Simulation summary

clean Si(001)-2x1 with its in-plane lattice constant changed by −1.5%, reaction Sn (second layer) + Si (top layer) → Sn (top layer) + Si (second layer) (direct exchange between the top two layers; the two bonded atoms swap places directly, with no adatom or vacancy to help), 2.29 nm² cell by HSE06-D3(BJ)//r2SCAN+rVV10 (remark: not checked against measurements; a bare dimer is flat rather than buckled in some state) => energy of the products relative to the reactants -0.45 eV, ΔEr (product at best site found) -0.75 eV
dissociation of adsorbed BHOH into adsorbed BOH and H on Mo(111) by optB88-vdW//rev-vdW-DF2 (remark: not checked against measurements) => reaction energy E_rxn, non-interacting separate adsorbates -0.03 eV
acac-release step SiH₃OC(CH₃)(CHC(CH₃)(O))* ⟶ acac* + SiH₃* at the Ir(111) surface, acac: acetylacetonate by optB88-vdW//rev-vdW-DF2 (remark: not checked against measurements; a lower, chelated state may have been missed) => reaction energy E_rxn, non-interacting separate adsorbates -0.45 eV
clean Cu(111) surface, reaction HfCl4 → HfCl3* + Cl* at a full inhibitor layer of butanethiol (bound by BuSH → C4H9S* + ½ H2; 6.1 per nm²), 1.48 nm² cell by rev-vdW-DF2//r2SCAN+rVV10 (remark: not checked against measurements; a product has no bond to the surface, and might desorb; includes a rearrangement of the surface; the inhibitors move aside, over an unknown barrier) => ΔEr for forming the adsorbed products from the non-interacting reactants 0.25 eV
clean Si(001)-2x1 with its in-plane lattice constant changed by +3.0%, reaction SiH2Cl2(g) → SiH2Cl* + Cl* (dissociative adsorption; the two halves go to facing atoms of two dimer rows) at whichever two nearby dimer atoms give the lowest path (bare Si and bare Si), 2.51 nm² cell by rev-vdW-DF2//r2SCAN+rVV10 (remark: not checked against measurements; a bare dimer is flat rather than buckled in some state; on this stretched face a flat dimer may be lower) => E(product) − E(separated reactants) -1.92 eV, ΔE_rxn from the separated reactants to the product, at the most favourable site found -2.27 eV
dissociation of adsorbed CH₃CH₂CH₃ into adsorbed CH₃CH₂CH₂ and H on Ni(111) by optB88-vdW//rev-vdW-DF2 (remark: not checked against measurements) => reaction energy E_rxn, non-interacting separate adsorbates 0.27 eV
YF3(010), ligand transfer F* + Hhfac → hfac* + HF, which hands hfac to a top Y atom (originally bonded to 8 F), 1.66 nm² cell by HSE06-D3(BJ)//r2SCAN+rVV10 (remark: not checked against measurements; the product has a lower form) => energy of reaction between the separated reactants and the separated products 0.16 eV, desorption energy (E_des) of the gas-phase product 0.70 eV
amorphous SiO₂ film surface with an areal OH density of 4.1/nm², reaction CoCp(CO)2 → Co(C5H5)(CO)* + CO (CoCp(CO)2 = dicarbonyl(cyclopentadienyl)cobalt), 1.45 nm² cell by r2SCAN+rVV10 (remark: not checked against measurements; one patch of a glass that a learned potential made; the slab has a lower form) => ΔEr for forming the adsorbed products from the non-interacting reactants 1.17 eV, E(separated products) − E(separated reactants) 1.35 eV, product desorption energy 0.18 eV
clean Ru(0001) surface, reaction [C2H3O2]* + Hf(NO3)4 → NO3* + [C2H3O2]Hf(NO3)3* at a full inhibitor layer of acetic acid (bound by AcOH → C2H3O2* + ½ H2; 7.6 per nm²), 1.57 nm² cell by r2SCAN+rVV10 (remark: not checked against measurements; a product has no bond to the surface, and might desorb) => ΔEr for forming the adsorbed products from the non-interacting reactants -1.18 eV
dissociation of adsorbed CoHCl into adsorbed CoCl and H on the Al/Co-terminated CoAl(110) surface by optB88-vdW//rev-vdW-DF2 (remark: this method puts whole depositions too far uphill; the program warned about an electronic state) => reaction energy E_rxn, non-interacting separate adsorbates -0.31 eV
NH₂* → NH* + H* over Rh(111) with a NH precoverage of 7.9 per nm², 1.01 nm² cell by optB88-vdW//rev-vdW-DF2 (remark: not checked against measurements; the layer rearranges into a higher form than its reference, and a lower one may exist) => reaction energy E_rxn, non-interacting separate adsorbates 0.69 eV
surface reaction Ti(CH₃C(CH₂)CH₃)I3(ads) → TiI₃(ads) + CH₃C(CH₂)CH₃(ads) on Al-terminated γ-TiAl(110) by r2SCAN+rVV10//rev-vdW-DF2 (remark: this method puts whole depositions too far uphill; the slab's lower magnetic state isn't used) => reaction energy E_rxn, non-interacting separate adsorbates -0.29 eV
the reaction CH3CH2CHC* → CH3CHCHC* + H* on Ru/Si-terminated CsCl-type RuSi(110) by optB88-vdW//rev-vdW-DF2 (remark: not checked against measurements) => reaction energy E_rxn, non-interacting separate adsorbates 0.37 eV
AlN(0001), with NH2 on three in four of the top Al atoms and NH3 on the rest, reaction N-H* + HfCp2Me2 → N-Hf(C5H5)Me2* + CpH (HfCp2Me2 = bis(cyclopentadienyl)dimethylhafnium), 1.00 nm² cell by optB88-vdW//r2SCAN+rVV10 (remark: not checked against measurements; other bonds change too; the polar slab has an unscreened field) => ΔEr for forming the adsorbed products from the non-interacting reactants -0.42 eV, E(separated products) − E(separated reactants) 0.14 eV, product desorption energy 0.56 eV
MoO(OH)Cl* dissociation to MoO(OH)* and Cl* on the Mo/N termination of β-Mo₂N(001) by r2SCAN+rVV10//rev-vdW-DF2 (remark: this method puts whole depositions too far uphill) => reaction energy E_rxn, non-interacting separate adsorbates -0.23 eV
amorphous HfO₂ film surface with an areal OH density of 6.7/nm², reaction MoCl5 → MoCl4* + Cl* at a full inhibitor layer of ethanol (bound by EtOH + OH* → C2H5O* + H2O; 5.9 per nm²), 1.19 nm² cell by rev-vdW-DF2//r2SCAN+rVV10 (remark: not checked against measurements; a product has no bond to the surface, and might desorb; a surface atom is drawn up, over an unknown barrier; one patch of a glass that a learned potential made) => ΔEr for forming the adsorbed products from the non-interacting reactants -0.94 eV